First-principles data

Q: What does r²SCAN give for Ca8GaAl2 (space group C2/m)?
A: The states at the Fermi level per eV per atom of its element (Ca 3d) is 0.25, the states at the Fermi level per eV per atom of its element (Ga 4s) is 0.006, the states at the Fermi level per eV per atom of its element (Ga 4p) is 0.14 and the states at the Fermi level per eV per atom of its element (Al 3p) is 0.14.

Q: What does r²SCAN give for KRa$_2$BiO$_5$ (space group Immm)?
A: The volume is 19.9 Å³/atom.

Task: estimate the r²SCAN result for Li$_3$U$_2$PuS$_6$ (space group C2/m).
Answer: states at the Fermi level per eV per atom of its element (U 6d) 0.19, states at the Fermi level per eV per atom of its element (U 5f) 0.36, states at the Fermi level per eV per atom of its element (Pu 6d) 0.11, states at the Fermi level per eV per atom of its element (Pu 5f) 1.05 and states at the Fermi level per eV per atom of its element (S 3p) 0.033

Q: What does r2SCAN+rVV10 give for NpPo (space group R-3m)?
A: The colour CIELAB (L*) is 62, the colour CIELAB (a*) is 2, the colour CIELAB (b*) is 8 and the colour CIELAB (C*) is 9.

Q: What does r²SCAN give for Pt$_8$In$_2$Sb (space group P4/mmm)?
A: The elastic constant (C11) is 262 GPa, the elastic constant (C12) is 172 GPa, the elastic constant (C13) is 174 GPa, the elastic constant (C33) is 262 GPa, the elastic constant (C44) is 82.5 GPa and the elastic constant (C66) is 89.4 GPa.

Task: estimate the r²SCAN result for TiCr$_2$ (space group Fd-3m).
Answer: plasma frequency 4.27 eV, rms Fermi velocity 4.53 ×10⁵ m/s and resistivity times mean free path 13.0 ×10⁻¹⁶ Ω m²

Task: estimate the r²SCAN result for IrGa$_4$Al (space group I4/mcm).
Answer: formation energy -0.35 eV/atom

Task: estimate the r2SCAN+rVV10 result for Ti(N3)Cl3 (space group P-1).
Answer: distance to the next valence band 0.04 eV

Q: What does r2SCAN+rVV10 give for LiSb$_2$F$_7$ (space group Pnma)?
A: The computed least direct gap with spin-orbit coupling is 5.10 eV.

Q: What does r²SCAN give for RbLa(CO$_3$)$_2$ (space group C2/c)?
A: The mean Bader charge (Rb) is 0.90 e, the mean Bader charge (La) is 2.31 e, the mean Bader charge (C) is 2.36 e and the mean Bader charge (O) is -1.32 e.

Q: What does r²SCAN give for LaPd$_2$Al (space group Pnma)?
A: The mean Bader basin volume (La) is 21.6 Å³, the mean Bader basin volume (Pd) is 24.3 Å³ and the mean Bader basin volume (Al) is 9.9 Å³.

Task: estimate the r²SCAN result for HgPt2Se3 (space group P-3m1).
Answer: shear modulus 22.8 GPa, Young's modulus 61.0 GPa, Poisson ratio 0.34, density 10.6 g/cm³, hydrostatic bulk modulus 59.6 GPa and universal anisotropy index 1.5
When HgPt2Se3 (P-3m1) is measured, the density is 10.9 g/cm³ (jacutingaite, synthetic).

Q: What does r2SCAN+rVV10 give for Ba$_3$V$_2$Se$_3$S$_4$ (space group P6$_3$)?
A: The computed band gap is 0.27 eV.

Task: estimate the r2SCAN+rVV10 result for YInSe$_2$ (space group R-3m).
Answer: gap slope with pressure -145 meV/GPa, computed gap slope with log volume 6.20 eV and hydrostatic bulk modulus 42.8 GPa

Q: What does r2SCAN+rVV10 give for V$_3$O$_6$(AsO$_4$) (space group P-4m2)?
A: The elastic constant (C11) is 232 GPa, the elastic constant (C12) is 77.2 GPa, the elastic constant (C13) is 35.1 GPa, the elastic constant (C33) is 47.7 GPa, the elastic constant (C44) is 27.0 GPa and the elastic constant (C66) is 58.9 GPa.

Q: What does r2SCAN+rVV10 shifted to the HSE06 gap give for K$_2$AgU$_2$Se$_6$ (space group C2/m)?
A: The computed onset above band gap is 0.01 eV, the onset of direct absorption at 10 per μm is 0.76 eV, the direct absorption at 589 nm is 7.4 per μm and the efficiency of an ideal solar cell 0.5 μm thick by direct absorption is 12.3 %.

Task: estimate the r²SCAN result for LaY2Cu2Al7 (space group R-3m).
Answer: unscreened plasma energy of free electrons 3.78 eV, least unscreened plasma energy over polarisations 3.40 eV, lowest plasmon 14.26 eV, sunlight absorbed by an opaque piece 41 %, daylight through a 10 nm film 16 % and width of hyperbolic range 0.00 eV

Task: estimate the r²SCAN result for BaLaAu$_{10}$ (space group Pmmm).
Answer: mean Bader charge (Ba) 1.40 e, mean Bader charge (La) 1.79 e and mean Bader charge (Au) -0.32 e

Q: What does r2SCAN+rVV10 give for Pd3TiSe4 (space group P-43m)?
A: The formation energy is -0.53 eV/atom.

Task: estimate the r²SCAN result for Ca$_5$Pt$_3$ (space group I4/mcm).
Answer: plasma frequency 2.67 eV, rms Fermi velocity 4.75 ×10⁵ m/s, resistivity times mean free path 34.4 ×10⁻¹⁶ Ω m², lowest plasma frequency 2.52 eV, highest plasma frequency 2.93 eV and resistivity times mean free path along best axis 27.8 ×10⁻¹⁶ Ω m²

Q: What does r²SCAN give for BaAuAl$_2$ (space group R3m)?
A: The mean Bader basin volume (Ba) is 31.5 Å³, the mean Bader basin volume (Au) is 38.9 Å³ and the mean Bader basin volume (Al) is 18.1 Å³.

Q: What does r²SCAN give for Zr$_3$Fe$_2$Ge$_4$ (space group C2/m)?
A: The bulk modulus is 131 GPa.

Q: What does r²SCAN give for La$_2$InGa (space group Fm-3m)?
A: The permittivity at 633 nm (ε1) is -1.8 and the permittivity at 633 nm (ε2) is 23.

Task: estimate the r²SCAN result for CaMg$_2$As$_2$ (space group P-3m1).
Answer: bulk over shear modulus 1.35, longitudinal sound speed 5.66 km/s, transverse sound speed 3.45 km/s, mean sound speed 3.81 km/s, Debye temperature 398 K and minimum lattice thermal conductivity 0.86 W/(m K)

Q: What does r2SCAN+U shifted to the HSE06 gap give for NaBiNiO$_4$ (space group Imma)?
A: The refractive index at long wavelengths is 2.06, the electronic permittivity is 4.23, the refractive index at 589 nm is 2.16, the birefringence at long wavelengths is 0.182, the birefringence at 589 nm is 0.213 and the onset of direct absorption at 1 per μm is 2.92 eV.

Q: What does r²SCAN give for Y$_4$BSe$_2$S (space group I-4m2)?
A: The colour CIELAB (L*) is 61, the colour CIELAB (a*) is 3, the colour CIELAB (b*) is 3 and the colour CIELAB (C*) is 4.

Q: What does r2SCAN+rVV10 shifted to the HSE06 gap give for Ag$_2$PbPuCl$_8$ (space group P-1)?
A: The computed onset above band gap is 0.03 eV, the onset of direct absorption at 10 per μm is 1.22 eV and the efficiency of an ideal solar cell 0.5 μm thick by direct absorption is 27.7 %.

Q: What does r2SCAN+rVV10 give for Cs$_4$Bi$_2$CuCl$_{12}$ (space group C2/m)?
A: The sizes of spin moments (with spin-orbit coupling, Cu) is 0.52 μB.

Q: What does r2SCAN+rVV10 give for NpSe$_4$Br$_6$ (space group P-1)?
A: The effective density of valence states at 300 K is 3.5e+19 per cm³, the distance to the next valence band of its spin is 0.18 eV and the distance to the valence top of the other spin is 0.46 eV.

Task: estimate the r2SCAN + SOC result for Fe$_4$Co$_8$Ga$_3$Ge (space group R-3m).
Answer: magnetic anisotropy constant -0.043 MJ/m³, magnetic anisotropy energy -0.0041 meV per magnetic atom and spin magnetisation 1.36 T

Q: What does r²SCAN give for Na$_9$Sn$_4$ (space group P6$_3$/mmc)?
A: The unscreened plasma energy of free electrons is 2.78 eV, the least unscreened plasma energy over polarisations is 1.59 eV, the lowest plasmon is 9.77 eV, the sunlight absorbed by an opaque piece is 56 %, the daylight through a 10 nm film is 31 % and the width of hyperbolic range is 0.02 eV.

Task: estimate the r²SCAN result for Fe$_3$Rh$_2$Pd (space group P4/mmm).
Answer: bulk modulus 195 GPa